Calculated properties

With GGA-PBE, we obtain for gallium monoarsenide (-2% (001) biaxial strain) a theoretical smallest direct gap of 0.224 eV. In the lab, unstrained GaAs (zincblende, F-43m) shows a band gap of 1.43 eV. With r²SCAN, we obtain for tetragonal magnesium aluminium oxide (No. 139) (remark: doubtful: the gap is so narrow that the bands may be crossed or inverted) a theoretical smallest direct gap of 0.478 eV. With GGA-PBEsol, we obtain for yavapaiite-type BaGeP2O8 (-1% [100] uniaxial strain) a theoretical smallest direct gap of 4.527 eV. With PW91, we obtain for matlockite-type BaFCl (No. 129) a theoretical smallest direct gap of 5.450 eV. Calculations on monoclinic Mo3WS2Se6 (No. 8) (-3% (100) biaxial strain) with PBE+D3(BJ) yield a theoretical smallest direct gap of 1.037 eV. Calculations on tetragonal B12PbSn (No. 123) (at 12 GPa) with HSE06@PBE yield a theoretical smallest direct gap of 1.457 eV. With r²SCAN, we obtain for CaTiO3 (Cmcm) a theoretical smallest direct gap of 2.575 eV. Experimentally, CaTiO3 (orthorhombic perovskite, Pnma) has a smallest direct gap of 3.5 eV (Gamma-Gamma, approximate). With GW (G0W0 from LDA), we obtain for HfTiO4 (P-4m2) a theoretical smallest direct gap of 4.032 eV.